Ca2La3YO8 (Amm2) | PBEsol | calculated smallest direct gap 2.438 eV